| compound | case | theory | remark | result |
|---|---|---|---|---|
| wet chemical oxidation of the Si-Si bond in silicon (cluster model SiF3-SiH2SiH3) by aqueous HO2⁻ | microsolvated by 3 additional H2O, etchant at 1 M, multistep oxidative route, not the lowest identified | PBE0-D3(BJ)/SMD//B3LYP-D4 | this method missed its lab check; rough, as a constrained structure stands in for a saddle | maximum Gibbs energy rise from the reactants or any minimum to a later transition state at 25 °C 31.6 kJ mol⁻¹ |
| an N vacancy with added 2 H near the interface of Al2SiO5 on GaN(0001) | 1.5 Å into the GaN from interface 1, the Ga face, (0001), of GaN against Al2SiO5 | HSE06 hybrid DFT | one site in one model; its depth differs with its charge; not checked against measurements | E_bind(2 H) referenced to free atoms, positive for binding, q = 0 for both initial and final states 4.70 eV; E_bind(2 H) referenced to free atoms, positive for binding, q = -1 for both initial and final states 4.41 eV; Eb(2 H), free-atom reference, positive if bound, EF at EC(GaN) 4.41 eV |
| (100)-oriented Si slab with a 2×1 reconstruction and every dimer atom singly terminated by Br | one impact of a neutral 25 eV Ar atom, incident along the surface normal, impact point 0.1 Å from the centre of the widest gap among the topmost atoms, path 1.90 Å from Si at 1.2 Å below the top and 0.15 Å from Si at 2.5 Å below the top, substrate at 0 K, depths relative to the highest host atom, positive downward | r2SCAN molecular dynamics | one trajectory, not a mean | projectile nearest-neighbour distance after 568 fs 2.82 angstrom |
| amorphous ternary oxide containing indium and zinc in a mole ratio of 1 to 1 | Zn atom (bonded to 4 O at 1.88 to 2.11 Å), melt-quench model no. 7, without defects | r2SCAN meta-GGA | such values missed their lab check; a learned potential made the glass | ⁶⁷Zn quadrupolar coupling constant C_Q -26.3 MHz; EFG asymmetry parameter η 0.89 |